DFT results

Q: What does ωB97M-V//ωB97X-D3(BJ) give for the gas-phase dissociation iPrCp → C8H10 (SMILES CC(C)C1=CC=C[C]1) + H (parent molecule: isopropylcyclopentadienyl radical) (remark: not checked against measurements)?
A: The BDE(0 K) is 4.88 eV.

Task: estimate the CCSD(T)//ωB97X-D3(BJ) result for the gas-phase dissociation Si(iPr)F2 → Si(iPr)F + F (remark: not checked against measurements).
Answer: BDE(0 K) 5.22 eV

Task: estimate the CCSD(T)//ωB97X-D3(BJ) result for cleavage of the C2H2–H bond in gas-phase C2H3 (parent molecule: vinyl radical) (remark: not checked against measurements).
Answer: BDE(0 K) 1.50 eV

Task: estimate the ωB97M-V//ωB97X-D3(BJ) result for the gas-phase dissociation PdMe2 → PdMe + CH3 (remark: not checked against measurements).
Answer: BDE(0 K) 2.01 eV

Task: estimate the ωB97M-V//ωB97X-D3(BJ) result for cleavage of the CCl2–CHCl bond in gas-phase C2HCl3 (parent molecule: trichloroethylene) (remark: not checked against measurements; a ground state's spin is unsure).
Answer: BDE(0 K) 5.69 eV

Task: estimate the B2GP-PLYP-D3(BJ)//ωB97X-D3(BJ) result for the gas-phase dissociation SnCl3(NMe2) → SnCl2(NMe2) + Cl (remark: not checked against measurements).
Answer: BDE(0 K) 3.21 eV

Task: estimate the CCSD(T)//ωB97X-D3(BJ) result for cleavage of the CF3CH2–I bond in gas-phase CF3CH2I (parent molecule: 1,1,1-trifluoro-2-iodoethane) (remark: not checked against measurements).
Answer: BDE(0 K) 2.29 eV

Q: What does ωB97M-V//ωB97X-D3(BJ) give for the gas-phase dissociation InH3(py) → InH3 + pyridine (py: pyridine) (remark: not checked against measurements)?
A: The BDE(0 K) is 0.80 eV.